Computed values

| Compound | Space group | System | Method | Remark | Result |
|---|---|---|---|---|---|
| 4H-SiC | - | S–O defect pair (S(C)–O(C)), 4H polytype, charge +1, spin 1/2, on the hexagonal site of C and the hexagonal site of C, about C1 symmetry, nucleus: C with 4 Si at 1.88 to 1.89 Å, 4.73 Å from the atom with the most spin | DD-PBE0 on HSE06 geometries | probably depends on the cell's size; sensitive to the k-mesh | net spin on the atom (in its Voronoi cell) 0.011 electrons |
| HfZrO4 | Pc | Sr on Hf's site next to W on Hf's site, polar orthorhombic phase, Hf and Zr in alternate (001) planes, charge -2, spin 1, about C1 symmetry, nucleus: Hf with 7 O at 2.04 to 2.25 Å, 3.49 Å from the atom with the most spin | r2SCAN on HSE06 geometries | - | net spin on the atom (in its Voronoi cell) 0.004 electrons |
| monoclinic HfO₂ | P2₁/c, monoclinic | H–W defect pair (Hᵢ–W(Hf)), charge +1, spin 1, about C1 symmetry, nucleus: W with 7 O at 2.01 to 2.19 Å, part of the defect and with the most spin | HSE06 hybrid DFT | - | net spin on the atom (in its Voronoi cell) 1.530 electrons; net s spin on the atom (in its PAW sphere) 0.073 electrons; net p spin on the atom (in its PAW sphere) 0.006 electrons; net d spin on the atom (in its PAW sphere) 1.450 electrons; net f spin on the atom (in its PAW sphere) 0.001 electrons |
| Si-I | - | Cu–Sn defect pair (Cuᵢ–Sn(Si)), charge 0, spin 1/2, about C2v symmetry, nucleus: Si with 4 Si at 2.36 Å, 4.71 Å from the atom with the most spin, mean of 2 alike | HSE06 hybrid DFT | probably depends on the cell's size | net spin on the atom (in its Voronoi cell) 0.005 electrons; net s spin on the atom (in its PAW sphere) 0.003 electrons |
| cassiterite (SnO₂) | - | In–In defect pair (In(Sn)–In(Sn)), charge +1, spin 3/2, about C1 symmetry, nucleus: Sn with 6 O at 2.01 to 2.17 Å, 3.79 Å from the atom with the most spin | PBEsol on HSE06 geometries | a lower, rearranged state exists; a state with opposed spins is lower; the ground state is unsure; not a gapped ground state in this method | net spin on the atom (in its Voronoi cell) -0.006 electrons |
| beta-Si₃N₄ | - | Os at the Si position, charge +2, spin 1, about Cs symmetry, nucleus: Si with 4 N at 1.70 to 1.78 Å, 2.96 Å from the atom with the most spin | r2SCAN on HSE06 geometries | the ground state is unsure | net spin on the atom (in its Voronoi cell) 0.011 electrons |
| zinc blende SiGe | - | H–Ga defect pair (Hᵢ–Ga(Si)), an ordered alloy, charge -1, spin 1/2, about Cs symmetry, nucleus: Ge with 4 Si at 2.39 to 2.40 Å, 5.8 Å from the atom with the most spin, mean of 2 alike | r2SCAN on HSE06 geometries | this charge is never the stable one; probably depends on the cell's size | net spin on the atom (in its Voronoi cell) 0.010 electrons |
| rutile TiO2 | P42/mnm | Tc on Ti's site, charge 0, spin 3/2, about D2h symmetry, nucleus: Tc with 6 O at 1.99 to 2.00 Å, part of the defect and with the most spin | DD-PBE0 on HSE06 geometries | - | net spin on the atom (in its Voronoi cell) 2.252 electrons |
| A-type La₂O₃ | - | Zr–Y defect pair (Zr(La)–Y(La)), charge 0, spin 1/2, about Cs symmetry, nucleus: Y with 6 O at 2.25 to 2.41 Å, part of the defect, 3.95 Å from the atom with the most spin | HSE06 hybrid DFT | this charge is never the stable one | net spin on the atom (in its Voronoi cell) 0.004 electrons; net s spin on the atom (in its PAW sphere) 0.001 electrons; net p spin on the atom (in its PAW sphere) 0.002 electrons; net d spin on the atom (in its PAW sphere) 0.004 electrons; net f spin on the atom (in its PAW sphere) 0.001 electrons |
| α-quartz SiO2 | P3221 | S on O's site next to Zr on Si's site, charge -1, spin 1/2, about C1 symmetry, nucleus: Zr with 3 O at 1.97 to 2.00 Å and 1 S at 2.47 Å, part of the defect and with the most spin | PBEsol on HSE06 geometries | - | net spin on the atom (in its Voronoi cell) 0.547 electrons |
| monoclinic ZrO₂ | - | Ta–La defect pair (Ta(Zr)–La(Zr)), charge +1, spin 1/2, about C1 symmetry, nucleus: Ta with 7 O at 1.90 to 2.33 Å, part of the defect, 2.12 Å from the atom with the most spin | PBEsol on HSE06 geometries | a lower, rearranged state exists | net spin on the atom (in its Voronoi cell) -0.014 electrons |
| 2H-AlN | - | Pd at the Al position, charge +2, spin 1/2, about Cs symmetry, nucleus: Pd with 4 N at 1.96 to 2.00 Å, part of the defect and with the most spin | HSE06 hybrid DFT | - | net spin on the atom (in its Voronoi cell) 0.333 electrons; net s spin on the atom (in its PAW sphere) -0.002 electrons; net p spin on the atom (in its PAW sphere) 0.030 electrons; net d spin on the atom (in its PAW sphere) 0.273 electrons; net f spin on the atom (in its PAW sphere) 0.001 electrons |
| monoclinic Ga₂O₃ | - | F–Be defect pair (F(O)–Be(Ga)), charge +1, spin 1/2, on the Ga site with 4 O at a mean 1.84 Å and the O site with 3 Ga at a mean 1.91 Å, about C1 symmetry, nucleus: F with 1 Be at 1.71 Å, part of the defect, 2.63 Å from the atom with the most spin | PBEsol on HSE06 geometries | - | net spin on the atom (in its Voronoi cell) 0.007 electrons |
| cubic diamond (C) | - | substitutional Zr, charge +1, spin 1/2, about Cs symmetry, nucleus: C with 4 C at 1.51 to 1.54 Å, 3.61 Å from the atom with the most spin, mean of 2 alike | r2SCAN on HSE06 geometries | - | net spin on the atom (in its Voronoi cell) 0.010 electrons |
| HfSiO4 | I41/amd | F on O's site next to N on O's site, charge -1, spin 1/2, about Cs symmetry, nucleus: F with 2 Hf at 2.04 to 2.29 Å, part of the defect, 2.57 Å from the atom with the most spin | PBEsol on HSE06 geometries | this charge is never the stable one | net spin on the atom (in its Voronoi cell) 0.000 electrons |